Simulation summary

DD-PBE0 on HSE06 geometries run on monoclinic hafnium oxide, S-Si pair (S(O)–Si(Hf)), charge -1, spin 1/2, on the O site with 4 Hf at a mean 2.20 Å, about C1 symmetry, nucleus: O with 3 Hf at 2.08 to 2.15 Å, 2.72 Å from the atom with the most spin (remark: this charge is never the stable one) finished: ¹⁷O A_iso = -35.7 MHz, anisotropic ¹⁷O hyperfine coupling constant b (A∥ = a + 2b) = -3.19 MHz, ¹⁷O NQCC = 0.92 MHz, atomic spin population (Voronoi partitioning) = 0.044 electrons